{"formula": "TiSi2", "sg": "Cmcm", "case": "H_i diffusion, no tunneling, in the slowest direction, along [010]", "xc": "r²SCAN + harmonic transition-state theory", "remark": "not checked against measurements; most of the impurity would be trapped at vacancies, so a measured diffusivity would be lower", "common logarithm of the diffusion constant in m² s⁻¹ at 100 °C": -15.7, "common logarithm of the diffusion constant in m² s⁻¹ at 400 °C": -11.0, "common logarithm of the diffusion constant in m² s⁻¹ at 800 °C": -8.9, "Arrhenius activation energy E_a of diffusion at 400 °C [eV]": 0.78, "log₁₀[D₀/(m² s⁻¹)] at 400 °C": -5.2}
{"formula": "Ti", "sg": "P63/mmc", "case": "F_i diffusion, in the fastest direction, nearly isotropic", "xc": "r²SCAN+rVV10 + harmonic transition-state theory on rescaled r²SCAN geometries and vibrations", "remark": "not checked against measurements", "common logarithm of the diffusion constant in m² s⁻¹ at 100 °C": -27.4, "common logarithm of the diffusion constant in m² s⁻¹ at 400 °C": -17.8, "common logarithm of the diffusion constant in m² s⁻¹ at 800 °C": -13.2, "Arrhenius activation energy E_a of diffusion at 400 °C [eV]": 1.61, "log₁₀[D₀/(m² s⁻¹)] at 400 °C": -5.7}
{"formula": "WC", "sg": "P-6m2", "case": "O_i diffusion, in the slowest direction, within the (001) plane", "xc": "r²SCAN+rVV10 + harmonic transition-state theory on rescaled r²SCAN geometries and vibrations", "remark": "not checked against measurements; a lower path may have been missed; most of the impurity would be trapped at vacancies, so a measured diffusivity would be lower", "common logarithm of the diffusion constant in m² s⁻¹ at 100 °C": -44.6, "common logarithm of the diffusion constant in m² s⁻¹ at 400 °C": -27.2, "common logarithm of the diffusion constant in m² s⁻¹ at 800 °C": -19.2, "Arrhenius activation energy E_a of diffusion at 400 °C [eV]": 2.89, "log₁₀[D₀/(m² s⁻¹)] at 400 °C": -5.6}
{"formula": "ScAl3", "sg": "Pm-3m", "case": "Ar_i diffusion, at rest Ar takes a site of Al and pushes that atom out", "xc": "RPBE + harmonic transition-state theory on rescaled r²SCAN geometries and vibrations", "remark": "not checked against measurements; the small cell strains the interstitial, raising its energy; most of the impurity would be trapped at vacancies, so a measured diffusivity would be lower", "common logarithm of the diffusion constant in m² s⁻¹ at 100 °C": -32.9, "common logarithm of the diffusion constant in m² s⁻¹ at 400 °C": -21.3, "common logarithm of the diffusion constant in m² s⁻¹ at 800 °C": -16.0, "Arrhenius activation energy E_a of diffusion at 400 °C [eV]": 1.92, "log₁₀[D₀/(m² s⁻¹)] at 400 °C": -7.0}
{"formula": "CuAl2", "sg": "I4/mcm", "case": "S migration by the interstitial mechanism, in the fastest direction, along [001]", "xc": "r²SCAN+rVV10 + harmonic transition-state theory on rescaled r²SCAN geometries and vibrations", "remark": "not checked against measurements; most of the impurity would be trapped at vacancies, so a measured diffusivity would be lower", "common logarithm of the diffusion constant in m² s⁻¹ at 100 °C": -22.9, "common logarithm of the diffusion constant in m² s⁻¹ at 400 °C": -15.3, "common logarithm of the diffusion constant in m² s⁻¹ at 800 °C": -11.8, "Arrhenius activation energy E_a of diffusion at 400 °C [eV]": 1.26, "log₁₀[D₀/(m² s⁻¹)] at 400 °C": -5.9}